Calculated properties

Task: estimate the r²SCAN result for monoclinic ordered Sc₀.₅In₀.₂₅Al₀.₂₅N (Pm).
Answer: mean bond length at the Sc site for 4-fold coordination 2.089 Å